First-principles data

Calculations on the (10-11) surface of Dy9H11S8 in R-3m with r2SCAN+rVV10 (remark: 4f levels left out) yield an ionization potential (IP) of 5.80 eV.
With DFT-HSE06, we obtain for triclinic Sn16Te7O40 in P1 a theoretical direct gap Eg^dir of 0.75 eV.